Computed values

Task: estimate the rev-vdW-DF2 result for SiHCl3 at bare θ-TaN(0001) with Ta termination (1.12 intact molecules per nm²) (remark: the surface is metastable, as it has a lower form; at best metastable, as a reacted form is lower in r2SCAN+rVV10).
Answer: shortest bond from adsorbate Cl to surface Ta 2.72 Å